Computed values

## Na3InCl6 in P-31c, (10-10) surface, ending in half a plane of Na over 2 Cl, from the bulk band edges
r2SCAN+rVV10 results
VBM depth below vacuum: 7.4 eV

## Sn₂IF₃ in Cmcm, orthorhombic, (172) slab, outermost layer Sn₂IF₃, subsurface Sn₂IF₃, from the bulk band edges
r2SCAN results
VBM depth below vacuum: 5.7 eV

## La₃SbO₃ in C2/m, monoclinic, (10-2) slab, outermost layer 2 O, subsurface LaO, from the bulk band edges
r2SCAN results
VBM depth below vacuum: 3.0 eV

## Mg₄MnTe₄Se in I-4, tetragonal, (210) slab, outermost layer Mg, subsurface Mg₂MnTe₄Se, from the bulk band edges
r2SCAN+rVV10 results
VBM depth below vacuum: 6.0 eV